Simulation summary

Q: What does DFT-r2SCAN give for GaIn2La8 (space group Immm, No. 71)?
A: The net magnetization is 0.00 Bohr magnetons per atom.

Task: estimate the DFT-r2SCAN result for CrP4 (space group C2/m).
Answer: net magnetization 0.00 Bohr magnetons per atom

Q: What does DFT-r2SCAN give for Ni2RuIrAl4 (space group R-3m)?
A: The net magnetization is 0.09 Bohr magnetons per atom.

Task: estimate the r2SCAN+U result for Ca4F10V (space group C2/m, No. 12).
Answer: net magnetization 0.00 Bohr magnetons per atom

Q: What does r2SCAN+rVV10 give for K4PaNp3S8 (space group R-3m)?
A: The net magnetization is 0.88 Bohr magnetons per atom.

Task: estimate the DFT-r2SCAN result for Ca2EuO8V2 (space group R-3m, No. 166).
Answer: net magnetization 0.54 Bohr magnetons per atom

Task: estimate the DFT-r2SCAN result for Ra2EuNbO6 (space group Fm-3m).
Answer: net magnetization 0.00 Bohr magnetons per atom

Q: What does DFT-r2SCAN give for Co2RhPt (space group P4/mmm)?
A: The net magnetization is 1.36 Bohr magnetons per atom.